DFT results

- tetragonal B2NAs in P-4m2, no. 115: GFN1-xTB (tight binding) volume 9.6 Å³/atom
- ruthenium: DFT (PBEsol) (remark: without LO-TO splitting) highest zone-center phonon 267 cm-1